the reaction HCOOH* → HCO* + OH* on Ru(0001) precovered with 1.3 PhEt per nm², 1.59 nm² cell, PhEt: ethylbenzene / harmonic transition-state theory on RPBE//rev-vdW-DF2 (remark: an adsorbed state may be short-lived) / log10 of the reverse reaction rate per site in s⁻¹ at unit coverages and 300 °C 5.6
HCOOH* dissociation to COOH* + H* on O/Mo(110) with 6.2 O atoms/nm², 1.12 nm² cell / harmonic transition-state theory on optB88-vdW//rev-vdW-DF2 (remark: the same calculation in rev-vdW-DF2 missed its lab check on clean surfaces' barriers; the barrier may be too high, as the path starts above the reactants' lowest state; the layer rearranges into a higher form than its reference, and a lower one may exist) / log10 of the reverse reaction rate per site in s⁻¹ at unit coverages and 300 °C 5.4
Mo(N(CH3)2)(NH)* dissociation to Mo(NH)* + N(CH3)2* on β-Mo2N(001) (Mo/N-terminated) / harmonic transition-state theory on RPBE//rev-vdW-DF2 (remark: the program warned about an electronic state) / log10 of the reverse reaction rate per site in s⁻¹ at unit coverages and 300 °C 6.8
the reaction CH3OH* + F* → CH3O* + HF* on Rh(111) / harmonic transition-state theory on optB88-vdW//rev-vdW-DF2 (remark: the same calculation in rev-vdW-DF2 missed its lab check on barriers) / log10 of the reverse reaction rate per site in s⁻¹ at unit coverages and 300 °C 11.5
the reaction IrCp(CO)2* + O* → Ir(CO)2* + cyclo[CH(O)CHCHCHCH]* on Ir(211) / harmonic transition-state theory on optB88-vdW//rev-vdW-DF2 (remark: the same calculation in rev-vdW-DF2 missed its lab check on barriers; a much lower path may exist; only an estimate, as no saddle converged) / log10 of the reverse reaction rate per site in s⁻¹ at unit coverages and 300 °C -7.3
cyclo[CH(SiH2)CHCHCHCH](ads) → Cp(ads) + SiH2(ads) on the Si-terminated (111) surface of C54-TiSi2 / harmonic transition-state theory on rev-vdW-DF2 (remark: this method missed its lab check on barriers; the surface itself rearranges) / log10 of the reverse reaction rate per site in s⁻¹ at unit coverages and 300 °C 7.0
CNH2* → NH2* + C* on Al-terminated Al3Ta(110) / harmonic transition-state theory on r2SCAN+rVV10//rev-vdW-DF2 (remark: the same calculation in rev-vdW-DF2 missed its lab check on barriers; a lower minimum than the products' lies just after the saddle) / log10 of the reverse reaction rate per site in s⁻¹ at unit coverages and 300 °C -0.4
reaction Al(C2H5)(Cp)* → Al(C2H5)* + (Cp)* on Al-terminated θ-CuAl2(001) / harmonic transition-state theory on rev-vdW-DF2 (remark: this method missed its lab check on barriers; the saddle has no imaginary mode on a rigid slab) / log10 of the reverse reaction rate per site in s⁻¹ at unit coverages and 300 °C 8.9
cleavage of oxygen from surface-bound MoOBr4, with MoBr4 and O both staying adsorbed, on tetragonal MoSi2(112) terminated by silicon / harmonic transition-state theory on rev-vdW-DF2 (remark: this method missed its lab check on barriers; a lower path, on which other bonds change too, may exist; only an estimate, as no saddle converged) / log10 of the reverse reaction rate per site in s⁻¹ at unit coverages and 300 °C 7.2 / log10 of the reaction probability per gas-surface collision at 300 °C 0.0
the reaction CoH(PF3)2* → CoH(PF3)* + PF3* on Al/Co-terminated CoAl(110) / harmonic transition-state theory on rev-vdW-DF2 (remark: this method missed its lab check on barriers; a ligand is bound by another atom than usual; the program warned about an electronic state; no saddle, as the path falls straight to the products) / log10 of the reverse reaction rate per site in s⁻¹ at unit coverages and 300 °C 8.5
splitting of surface-bound SiH2I2 into surface-bound SiHI2 and one hydrogen adatom on the nickel/silicon-terminated (010) face of NiSi (b the shortest axis, c the longest) / harmonic transition-state theory on optB88-vdW//rev-vdW-DF2 (remark: the same calculation in rev-vdW-DF2 missed its lab check on barriers; a bond is so stretched that an adsorbate may be little more than its pieces) / log10 of the reverse reaction rate per site in s⁻¹ at unit coverages and 300 °C 6.1
the reaction chain-C6* → CCCCC* + C* on Co/Si-terminated CoSi(100), chain-C6: a chain of bare carbon atoms / harmonic transition-state theory on r2SCAN+rVV10//rev-vdW-DF2 (remark: the same calculation in rev-vdW-DF2 missed its lab check on barriers; the surface itself rearranges; the barrier may be far too high, as the path may not begin at the reactant's lowest pose; the slab's lower magnetic state isn't used) / log10 of the reverse reaction rate per site in s⁻¹ at unit coverages and 300 °C 8.7
surface reaction Al(CH3)3Cl* + TiCl3* → Al(CH3)2Cl* + Ti(CH3)Cl3* on the Al-terminated γ-TiAl(110) surface / harmonic transition-state theory on RPBE//rev-vdW-DF2 (remark: the saddle is only one stage's, and another may be higher; DFT didn't follow the whole path) / log10 of the reverse reaction rate per site in s⁻¹ at unit coverages and 300 °C 7.1
the reaction RhH(PF3)4* → Rh(PF3)4* + H* on Al/Rh-terminated RhAl(110) / harmonic transition-state theory on RPBE//rev-vdW-DF2 (remark: further bonds break past the saddle) / log10 of the reverse reaction rate per site in s⁻¹ at unit coverages and 300 °C 5.4 / log10 of the reaction probability per gas-surface collision at 300 °C -15.4
SiH2I2(a) → SiH2I(a) + I(a) on the Si-terminated (10-12) face of TaSi2 / harmonic transition-state theory on r2SCAN+rVV10//rev-vdW-DF2 (remark: the same calculation in rev-vdW-DF2 missed its lab check on barriers; the surface itself rearranges; it probably has a faster way to split) / log10 of the reverse reaction rate per site in s⁻¹ at unit coverages and 300 °C 3.3
reaction of adsorbed H2O with adsorbed I to form adsorbed HI and adsorbed OH on the Al-terminated (110) facet of Al3Ti / harmonic transition-state theory on RPBE//rev-vdW-DF2 / log10 of the reverse reaction rate per site in s⁻¹ at unit coverages and 300 °C 10.8